hydroxyl-covered anatase TiO2(001) with a terminal OH density of 4.7 × 10¹⁴ cm⁻², surface Ti atom (bonded to 5 O, and to O of the adsorbate; 1.7 Å below the adsorbate-free surface's top heavy atom) beside intact adsorbed MoO2Cl2, areal coverage of 0.78 per square nanometer; PBEsol ΔSCF on r2SCAN+rVV10 geometries (remark: its lab check passed, but had no case like this; the real surface's full reconstruction is left out; less sure for a transition metal in a compound); core-level Ti 2p3/2 binding-energy shift (relative to the substrate's own line): 0.16 eV